First-principles data

* wurtzite-type AlN with gallium substituted on 12.5% and lutetium on 12.5% of the cation sites, zero stress, single Al36Ga6Lu6N48 SQS, monodomain state: DFT (LDA) (remark: the same calculation in r2SCAN+rVV10 missed its lab check) 33 component of the piezoelectric strain tensor d 8.6 pm/V, 31 component of the piezoelectric strain tensor d -3.6 pm/V, 15 component of the piezoelectric strain tensor d -3.7 pm/V, clamped-film piezoelectric coefficient d33,f along c 5.64 pm/V